Computed values

crystal; space group; system; functional; remark; result
non-crystalline InGaZnO4 formed by cooling at 3 kelvin per picosecond; -; "O atom (neighbours Ga at 1.86 Å (which has 5 O), In at 2.10 Å (5 O), In at 2.10 Å (5 O); 2.57 Å from the defect) at an O vacancy (charge 0; the missing O was bonded to 3 In and 1 Zn; nearest metals In at 1.4 Å, In at 2.0 Å, In at 2.7 Å, Zn at 2.7 Å and Ga at 3.1 Å)"; HSE06 ΔSCF on r²SCAN geometries; "not checked against measurements; a learned potential made the glass; it may ionize in a larger cell"; core-electron binding energy shift ΔCEBE of O 1s from the O mean in the defect-free film -0.52 eV
bixbyite In2O3; No. 206; Ti at the In position (TiIn), indium site of C2 point symmetry, charge q = +1, scattering from mobile carriers omitted, [defect] = 1 × 10²⁶ m⁻³; HSE06 (partly with r²SCAN force constants) + T-matrix and Boltzmann transport; "the same calculation in r2SCAN missed its lab check on dopants that give free carriers; the defect's scattering is probably a little low"; "lattice contribution to the thermal conductivity at 200 K 20.0 W m-1 K-1; lattice contribution to the thermal conductivity at 400 K 8.87 W m-1 K-1; lattice contribution to the thermal conductivity at 600 K 6.02 W m-1 K-1"
gaseous SF5Cl⁺; -; doublet, cation of: chloropentafluorosulfur; ωB97X-D3(BJ); -; Hirshfeld ρs(Cl) 1.00
the gas-phase dissociative electron attachment e⁻ + tBuCOOH → (CH3)2CC(O)OH + CH3⁻; -; parent molecule: pivalic acid; ωB97M-V//ωB97X-D3(BJ); not checked against measurements; 0 K thermochemical threshold energy 3.25 eV